How well do first-principles methods describe Nb3Be2 (P4/mbm)?

Superconducting temperature. Calculations give 5.7 K with isotropic Eliashberg theory in PBEsol and 5.9 K with anisotropic Eliashberg theory in PBEsol. In the lab it is 2.3 K (tetragonal).

Band gap. Calculations give 0.00 eV with DFT (r2SCAN) and 0.00 eV with DFT (PBE). Experiment gives 0 eV (tetragonal, a metal, no gap).

Lattice constant a. Calculations give 6.507 Å with DFT (r2SCAN). Measurements give 6.5 Å and 6.49 Å (D5a).